{"compound": "monoclinic ZrO2", "space_group": "P21/c", "system": "Ru on Zr's site, charge 0, spin 1, about C1 symmetry, nucleus: Zr with 7 O at 2.06 to 2.30 Å, 3.34 Å from the atom with the most spin", "method": "r2SCAN on HSE06 geometries", "remark": "not checked against measurements", "quadrupole coupling eQVzz/h of ⁹¹Zr [MHz]": -26.1}
{"compound": "perovskite PbTiO3 with 1 Zr for Ti in 8 formula units", "system": "stress-free, space group P4mm", "method": "r2SCAN+rVV10", "remark": "not checked against measurements; functionals give different forms of the perovskite cell", "mean bond length of Pb [Å]": 2.631, "shortest bond of Pb [Å]": 2.500, "effective coordination number of Pb": 7.9, "largest displacement of Pb from its ideal site [Å]": 0.54, "mean bond length of Ti [Å]": 1.915, "shortest bond of Ti [Å]": 1.752}
{"compound": "AlHI* → AlH* + I* step on a η2-CuAl(001) slab with Al/Cu termination, Miller indices referred to axes b < c < a", "method": "harmonic transition-state theory on r2SCAN+rVV10//rev-vdW-DF2", "remark": "the same calculation in rev-vdW-DF2 missed its lab check on barriers", "log10 of the forward rate constant in s⁻¹ (200 °C)": 8.3, "log10 of the forward rate constant in s⁻¹ (300 °C)": 9.0, "log10 of the forward rate constant in s⁻¹ (400 °C)": 9.5, "log10 of the backward rate constant in s⁻¹ (300 °C, per site at unit coverages)": 8.6}
{"compound": "γ-InSe:Zn (R3m) with 3.12% of In replaced by Zn (5.3 × 10^20 cm^-3)", "system": "bulk layered crystal, periodic array of neutral dopants, site beside 3 Se and 1 In (in its layer's lower half, along z), at the undoped r2SCAN+rVV10 lattice, site symmetry 3m, no spin-orbit coupling", "method": "TASK on r2SCAN+rVV10 geometries", "remark": "not checked against measurements; another form is close in energy, and other methods may prefer it", "Fermi level below the valence band edge (undoped host with as many holes in jellium) [eV]": 0.324}
{"compound": "rhombohedral LaAlO3", "space_group": "R-3c", "system": "Mo on Al's site, in the growth that favours it most, with chemical potentials relative to the elements of 0 eV for Mo and -3.65 eV for Al", "method": "r2SCAN with HSE06 band edges", "remark": "the defect may not keep this charge in a larger cell; not checked against measurements", "formation energy with Fermi level at valence band top (charge -2) [eV]": 11.96, "formation energy with Fermi level at valence band top (charge -3) [eV]": 17.64}
{"compound": "Ta at the coincidence interface of Rh(111) with cubic (3C) SiC(111) terminated by Si", "system": "one solute atom per 0.75 nm², matched at 4:3 surface cells, rotated by 30°, SiC strained by 0.7% and 0.7%", "method": "RPBE", "remark": "the same calculation in r2SCAN missed its lab check; an idealized interface, with no sites tried inside the SiC; the conductor would break within itself first", "Rice-Wang change in the work of separation per solute atom (negative if embrittling) (solute on the Rh fracture surface) [eV]": -0.27}
{"compound": "the aqueous cleavage of the Ti-N bond of Ti(OH)3-NHTi(OH)3 (a cluster model of the oxidised surface of a nitride of Ti) by Cl⁻", "system": "3 further explicit waters, etchant at 1 mol/L, a path on which the metal first binds the new group", "method": "PBE0-D3(BJ)/SMD//B3LYP-D4", "remark": "this method missed its lab check; includes the metal's uptake of water; the metal may hold too few waters; forms with a further bridge, which can be much lower, were left out", "Gibbs energy of the reactant complex relative to the separated reactants (25 °C) [kJ/mol]": -10.0, "Gibbs energy of the first transition state relative to the separated reactants (Ti-Cl forms, 25 °C) [kJ/mol]": -2.5, "Gibbs energy of the intermediate relative to the separated reactants (with the bond whole and a new group other than water on the metal, 25 °C) [kJ/mol]": -18.0, "Gibbs energy of the second transition state relative to the separated reactants (Ti-N breaks, 25 °C) [kJ/mol]": 10.8, "Gibbs energy of the product complex relative to the separated reactants (25 °C) [kJ/mol]": -59.8}
{"compound": "otherwise clean GaN(10-10)", "system": "reaction NH3(g) + CH3* → NH2* + CH4(g) (exchange with a surface group; the molecule's H atom bonds to the surface group's C atom, and the rest of the molecule stays on the surface) at a surface B atom next to N, a neighbouring N bears H, 1.32 nm² cell", "method": "transition-state theory on rev-vdW-DF2//r2SCAN+rVV10", "remark": "not checked against measurements", "log10 of the rate of crossing the barrier in s⁻¹ (from the gas at 1 Torr, per free site, 700 °C)": 0.9, "log10 of the rate of crossing the barrier in s⁻¹ (from the gas at 1 Torr, per free site, 900 °C)": 1.3, "log10 of the rate of crossing the barrier in s⁻¹ (from the gas at 1 Torr, per free site, 1100 °C)": 1.6, "log10 of the rate constant of crossing the barrier in s⁻¹ (from the adsorbed state, 700 °C)": 4.7, "log10 of the rate constant of crossing the barrier in s⁻¹ (from the adsorbed state, 900 °C)": 6.2, "log10 of the rate constant of crossing the barrier in s⁻¹ (from the adsorbed state, 1100 °C)": 7.3}
{"compound": "reaction Co(Cp)* + O* → Co(cyclo[CCHCHCHCH])* + OH* on Co(0001)", "method": "harmonic transition-state theory on r2SCAN+rVV10//rev-vdW-DF2", "remark": "the same calculation in rev-vdW-DF2 missed its lab check on barriers; an adsorbate's ring lies on the surface, and has nearly left its metal", "log10 of the backward rate constant in s⁻¹ (300 °C, per site at unit coverages)": 7.2}
{"compound": "amorphous SiO₂ with a free OH density of 1.4 nm⁻²", "system": "etch step (*O)2SiF2 + H2O(g) → (*O)SiF2(OH) + *OH (H2O breaking the Si-O back bond; once the site has reacted with 1 HF), at the Si that starts bonded to F at 1.58, F at 1.58, O at 1.59 and O at 1.61 Å, whose 1.61 Å bond breaks, 1.45 nm² cell", "method": "RPBE//r2SCAN+rVV10", "remark": "r2SCAN+rVV10 missed its lab check on barriers; one patch of a glass that a learned potential made; one site of one small amorphous model; the surface is metastable, as it has a lower form", "activation barrier (from the adsorbed state) [eV]": 1.35, "transition-state energy (relative to the separated reactants) [eV]": 1.52, "reverse barrier [eV]": 1.97, "overall barrier (largest rise from any state to a later one) [eV]": 1.52}
{"compound": "gaseous CoH(iPr-amd)", "system": "name: (N,N'-diisopropylacetamidinato)hydridocobalt", "method": "r2SCAN-D4//ωB97X-D3(BJ)", "remark": "not checked against measurements; not a one-electron transition, so may not be a spectrum's first strong band", "vertical ionization energy [eV]": 7.05}
{"compound": "cubic platinum dialuminide (PtAl₂)", "space_group": "No. 225", "system": "free-standing (100) nanofilm (thickness 0.79 nm), 5 atomic layers, both faces Al-terminated, 300 K, current along [011], by projection on atomic spheres", "method": "DFT (r2SCAN)", "share of the ballistic conductance (layer 1 from the top, Al) [%]": 15.7, "share of the ballistic conductance (layer 2 from the top, Pt) [%]": 28.8, "share of the ballistic conductance (layer 3 from the top, Al) [%]": 11.0}